- amorphous 1:1:2 indium-gallium-zinc oxide, O atom (neighbours Zn at 1.90 Å (which has 3 O), Zn at 1.98 Å (4 O), Zn at 2.00 Å (4 O), In at 2.24 Å (6 O); 2.55 Å from the defect) at an O vacancy (charge +2; the missing O was bonded to 2 In and 2 Zn; nearest metals Zn at 2.1 Å, In at 2.1 Å, In at 2.5 Å, Zn at 2.7 Å and Zn at 3.3 Å): HSE06 ΔSCF on r2SCAN geometries (remark: not checked against measurements; a learned potential made the glass; without the cell's charged background, about 0.2 eV higher per unit of positive charge) core-level O 1s binding-energy shift (relative to its element's mean in the defect-free film) 0.32 eV
- β-Si<sub>3</sub>N<sub>4</sub>(0001) slab capped with 6.0 NH<sub>2</sub>/nm² and 6.0 NH/nm², etch step (*N)2(*NH)Si(OH) + HCOOH(g) → (*N)(*NH)Si(OCHO)(OH) + *NH (HCOOH breaking the Si-N back bond (to *N)), in-plane cell area of 1.50 nm²: transition-state theory on HSE06-D3(BJ)//r2SCAN+rVV10 with a ωB97M-V cluster correction (remark: r2SCAN+rVV10 missed its lab check on barriers; a higher saddle may lie on the way) log10 of the rate of crossing the barrier in s⁻¹ (from the gas at 1 Torr, per free site, 25 °C) -20.5, log10 of the rate of crossing the barrier in s⁻¹ (from the gas at 1 Torr, per free site, 250 °C) -11.4, log10 of the rate of crossing the barrier in s⁻¹ (from the gas at 1 Torr, per free site, 600 °C) -6.3, log10 of the rate constant of crossing the barrier in s⁻¹ (from the adsorbed state, 25 °C) -20.2, log10 of the rate constant of crossing the barrier in s⁻¹ (from the adsorbed state, 250 °C) -6.2, log10 of the rate constant of crossing the barrier in s⁻¹ (from the adsorbed state, 600 °C) 1.2
- I41/amd TiO<sub>2</sub> (anatase) as a freestanding (100) slab 8 cation layers thick, under +2% biaxial strain, clean surfaces: r2SCAN+rVV10 (remark: this method missed its lab check) change from the bulk in the spacing between cation layers 1 and 2 (counted from the surface, mean of both faces) -16.4 %, change from the bulk in the spacing between cation layers 2 and 3 (counted from the surface, mean of both faces) 14.4 %, change from the bulk in the spacing between cation layers 3 and 4 (counted from the surface, mean of both faces) -10.5 %, change from the bulk in the spacing between cation layers 4 and 5 (counted from the surface, mean of both faces) 9.9 %
- SiMe2Cl2 adsorbed on Si(100)-(2×1), with one Cl on each dimer atom, undissociated, 0.85 molecules/nm²: RPBE-D3//r2SCAN+rVV10 (remark: not checked against measurements) adsorption energy (negative if bound) -0.29 eV
- Gd-substituted polar orthorhombic HfO<sub>2</sub> with Gd on 6.25% of cation sites and 1.56% of the O sites vacant to compensate it, Hf<sub>30</sub>Gd<sub>2</sub>O<sub>63</sub> SQS (one configuration), (001) film, in-plane strain -1% biaxial, single domain, long axis labelled 1, polarization axis labelled 3 with its sense taken from the fluorite parent: DFT (LDA) (remark: not checked against measurements) piezoelectric constant e33 -1.25 C/m², piezoelectric constant e31 -0.78 C/m², piezoelectric constant e32 -1.38 C/m², piezoelectric constant e15 -0.02 C/m², piezoelectric constant e24 0.75 C/m²
- α-cristobalite SiO2(101) with 4.9 single silanols per nm², band of the Si-O stretch of OH bonded to Si (mixed with the motion of the slab's own bonds; 2 modes per cell) at the reacting site after the step O-H* + HfBr4 → O-HfBr3* + HBr, 1.6 nm² cell: r2SCAN+rVV10 (remark: such values missed their lab check in r2SCAN+rVV10; the product may have lower forms) harmonic wavenumber (intensity-weighted mean) 950 cm-1, harmonic wavenumber with D in place of H 930 cm-1
- [Co(C<sub>2</sub>H<sub>3</sub>O<sub>2</sub>)(H<sub>2</sub>O)<sub>5</sub>]⁺ in aqueous solution, octahedral, quartet, ligand bound by 1 carboxyl O; ligand, in any protonation state: acetate: ωB97M-V/SMD//B3LYP-D4 with no outer waters Wiberg bond order from Co to the ligand's carboxyl O 0.21, lowest Wiberg bond order from Co to water 0.15, highest Wiberg bond order from Co to water 0.17
- gaseous triisopropoxooxovanadium (VO(OiPr)3), O atom (bonded to V), free molecule: r2SCAN+rVV10 bond length O-V 1.59 Å
- surface reaction OH(ads) → H(ads) + O(ads) on Rh(211): rev-vdW-DF2 (remark: this method missed its lab check) activation barrier from the adsorbed reactant 0.94 eV
- amorphous 1:3:6 indium-gallium-zinc oxide, Zn atom (bonded to 4 O; 3.10 Å from the defect) at an O vacancy holding two H (charge +2; as one H on metal and a hydroxyl; the missing O was bonded to 1 Ga and 3 Zn; nearest metals Ga at 1.8 Å, Zn at 2.1 Å, Zn at 2.3 Å, Zn at 2.8 Å and Zn at 3.3 Å): DFT-r2SCAN (remark: such values missed their lab check; a learned potential made the glass; the structure isn't a minimum in HSE06) quadrupole coupling C_Q of ⁶⁷Zn 32.9 MHz, field-gradient asymmetry η 0.72
- sandwich of non-crystalline HfO<sub>2</sub> between TiN(001) slabs (oxygen content raised by 5.2 atoms per nm²), Hf atom (bonded to 6 O at 1.99 to 2.24 Å and 1 Cl at 2.90 Å; bonded to the added Cl; 3.0 Å into the amorphous HfO2 from the electrode's outer plane) at Cl on N's site (in the electrode's outer plane) in a stack: PBEsol ΔSCF on r2SCAN geometries (remark: atoms' shifts narrowly missed their lab check; one small model of the interface; the stack has a lower, rebuilt form; includes a wider rearrangement of the stack; atoms move off their sites; the frozen core made Hf's shifts 21% too large in test molecules) core-level Hf 4f binding-energy shift (relative to the same atom without the defect) 0.05 eV, initial-state part of the Hf 4f shift (relative to the same atom without the defect) 0.04 eV, final-state (screening) part of the Hf 4f shift (relative to the same atom without the defect) 0.01 eV
- gas-phase oxidative-addition pathway from Pt(PF<sub>3</sub>)<sub>3</sub> + SiH<sub>4</sub> to PtH(SiH<sub>3</sub>)(PF<sub>3</sub>)<sub>3</sub>: ωB97M-V//ωB97X-D3(BJ) (remark: this method missed its lab check on transition metals' reaction enthalpies) reaction enthalpy at 298 K -45.8 kJ/mol, Gibbs energy of reaction at 100 °C and 1 bar 14.2 kJ/mol, Gibbs energy of reaction at 200 °C and 1 bar 30.3 kJ/mol, Gibbs energy of reaction at 300 °C and 1 bar 46.2 kJ/mol, Gibbs energy of reaction at 400 °C and 1 bar 62.0 kJ/mol
- H at an interstitial site in a-In<sub>2</sub>O<sub>3</sub>, average over samples: DFT-r2SCAN (remark: a learned potential made the glass; not checked against measurements; the RPA puts such levels lower in energy) transition level below conduction band (+1/-1, between each charge's most stable site, counting only the hydride at -1) -1.52 eV
- single Mo adatom on the Ta(110) surface whose outermost layer is one-quarter Au: r2SCAN+rVV10 (remark: the added element's arrangement is assumed) energy change on exchange with a surface atom -1.611 eV
- gas-phase abstraction reaction of MoO<sub>2</sub>F<sub>2</sub> with SiH<sub>3</sub> to give MoO<sub>2</sub>F and SiH<sub>3</sub>F: PW6B95-D3(BJ)//ωB97X-D3(BJ) (remark: the same calculation in ωB97M-V missed its lab check on transition metals' reaction enthalpies) reaction enthalpy at 298 K -79.9 kJ/mol
- zincblende InP, substitutional Mn on the In site, defect conc. 1E20/cm3, q = -1, 5 unpaired e⁻, excl. free-carrier scattering: PBEsol (partly with r2SCAN force constants) + T-matrix and Boltzmann transport (remark: the same calculation in r2SCAN missed its lab check on dopants that give free carriers; the defect's scattering is probably a little low; leaves out scattering by the defect's spin or reorientation; the change in the bonds probably reaches beyond the atoms calculated) lattice thermal conductivity at 300 K (with only the defect's force-constant change) 35.4 W/(m K)